Calculations on the transfer of one O atom from adsorbed CH3NC(CH3)(O)NCH3 to the Ni(111) surface to leave adsorbed Me-amd (Me-amd: N,N'-dimethylacetamidinate) with RPBE//rev-vdW-DF2 (remark: not checked against measurements) yield a reaction energy E_rxn, non-interacting separate adsorbates of -1.43 eV.
With HSE06 (partly with r2SCAN force constants) + T-matrix and Boltzmann transport, we obtain for B on In's site in ZnInGaO4 [R3m] (ordered model, neutral, B relaxed off the site, like an interstitial beside a vacancy, 1e20 defects/cm³, averaged over directions) (remark: the same calculation in r2SCAN missed its lab check; the real, disordered material conducts heat much less well) a κ_ph at T = 200 K of 24.8 W m⁻¹ K⁻¹, a κ_ph at T = 400 K of 12.8 W m⁻¹ K⁻¹ and a κ_ph at T = 600 K of 8.79 W m⁻¹ K⁻¹.
With CCSD(T)//ωB97X-D3(BJ), we obtain for the gas-phase dissociative electron attachment e⁻ + SiH3Me → SiH2Me⁻ + H (remark: not checked against measurements) a reaction threshold energy from thermochemistry at 0 K of 2.81 eV.
Calculations on the reaction [C2H3O2]* + Ru(C6H6)(chd) → [C2H3O2]Ru(C6H6)* + chd (Ru(C6H6)(chd) = (benzene)(1,3-cyclohexadiene)ruthenium) at a full inhibitor layer of acetic acid (bound by AcOH + NH2* → C2H3O2* + NH3; 4.3 per nm²), less one molecule per cell, on amorphous Si3N4 with surface densities of 4.3 NH2 and 4.3 NH per nm² (1.16 nm² supercell, gas pressure 10 Pa) with transition-state theory on r2SCAN+rVV10 (remark: not checked against measurements; from a constrained structure, not a true saddle; its edge-sharing tetrahedra may be unusually reactive; one patch of a glass that a learned potential made; the slab has a lower form; the true top may be higher; with estimated vibrations) yield a log₁₀ of the net reaction rate per surface site (s⁻¹) at 150 °C, side reactions ignored of -26.7, a log₁₀ of the net reaction rate per surface site (s⁻¹) at 250 °C, side reactions ignored of -21.7 and a log₁₀ of the net reaction rate per surface site (s⁻¹) at 350 °C, side reactions ignored of -18.3.
With CCSD(T)//ωB97X-D3(BJ), we obtain for the reaction Ga(CH3)3(g) + Si2H6(g) → Ga(SiH3)(CH3)2(g) + SiH3CH3(g) (remark: not checked against measurements; its basis overbinds saddles with such heavy atoms, so the barrier is probably too low) a ΔH‡(298 K) relative to separated reactants on the singlet surface of 137.2 kJ/mol.
Calculations on the reaction Ga(NH3)* + 3 F* → Ga vacancy + GaF3(NH3)(g) at a top Ga atom (originally bonded to 5 F) on fivefold-coordinated site on GaF3(01-12) (2.01 nm² surface cell) with ωB97M-V//r2SCAN+rVV10 (remark: not checked against measurements) yield an etch product desorption energy of 5.34 eV.
With r2SCAN, we obtain for Cd_Zn at the (0001) I1 stacking fault in ZnO [P6_3mc] (charge state 0) (remark: not checked against measurements) an E_seg at the site nearest the fault plane, negative for binding of -0.020 eV and a change in fault energy per 1% of sites, estimated for a dilute random solid solution of 0.3 mJ/m².
Calculations on the gas-phase dissociative electron attachment e⁻ + Ru(OMe) → Ru + OCH3⁻ with B2GP-PLYP-D3(BJ)//ωB97X-D3(BJ) (remark: not checked against measurements; an atom's spin-orbit lowering may be too small) yield a reaction threshold energy from thermochemistry at 0 K of 1.28 eV.
With rev-vdW-DF2, we obtain for Cl_S in free-standing monolayer 1T-ZrS2 (remark: depends on the cell's size; a lower bound, as the guest's own compounds aren't counted; not checked against measurements) a ΔE_f, neutral charge state, Zr-rich, Cl supplied by Cl2 gas of -2.95 eV and a ΔE_f, neutral charge state, S-rich, Cl supplied by Cl2 gas of -0.60 eV.
With PBE0-D3(BJ) on r2SCAN+rVV10 geometries, we obtain for one H2O molecule in glassy ZrO2 (most favorable site in one cell, center to nearest glass atom 1.54 Å before insertion, shortest contact after insertion 1.49 Å for H–O) (remark: not checked against measurements; a learned potential made the glass; bonds of the glass change; for the intact gas, which may also react with the glass) an incorporation energy E_inc (free-gas reference, negative means bound) of -0.66 eV.
Calculations on the gas-phase dissociative ionization e⁻ + Ru(dmbd)(CO)3 → Ru(CO)3⁺ + dmbd + 2 e⁻ (dmbd: 2,3-dimethylbutadiene) with r2SCAN-D4//ωB97X-D3(BJ) (remark: not checked against measurements) yield a reaction threshold energy from thermochemistry at 0 K of 10.53 eV.
With HSE06 on r2SCAN geometries (VASP), we obtain for B_Ga at the ESF on the (111) plane in GaAs [F-43m] (0 charge state, referenced to the corresponding site in the bulk) (remark: not checked against measurements) a relative energy of the site in a cubic-stacked layer 1.2 Å from the fault centre towards the anion-terminated face of -0.002 eV, a relative energy of the site with local hexagonal stacking 2.0 Å from the fault midplane on the cation-face side of 0.042 eV and a relative energy of the site with local cubic stacking 5.3 Å from the fault midplane on the cation-face side of -0.008 eV.